Simulation summary

When strontium metasilicate (SrSiO3) in Pm-3m is calculated with HSE12s, the computed largest gap near EF is 5.074 eV and the computed occupied-unoccupied gap is 5.074 eV. We ran PET-OMat-S (machine-learned potential) on Ni2Pt2TiSi3 in P2 (remark: doubtful: the cell and its end members may not have kept one structure) and found that its mixing energy relative to Ni4TiSi3 and Pt4TiSi3 in the Cmm2 structure is 13.01 meV per atom.